Simulation summary

- Sc8Te3Se9 (C2), +4.5% equibiaxial strain in (010): HSE06 calculated smallest direct gap 1.283 eV, E_strain 28.13 meV per atom, average in-plane stress (σxx + σyy)/2 (tensile > 0) 3.670 GPa
- BaGe3Te4 (Pm), -0.75% equibiaxial strain in (100): HSE06 calculated smallest direct gap 0.884 eV
- In2Si2O7 (P2_1/m), +0.75% [100] uniaxial strain: HSE06 calculated smallest direct gap 4.356 eV
- TiSSe4O12 (P-1): LAK calculated smallest direct gap 1.981 eV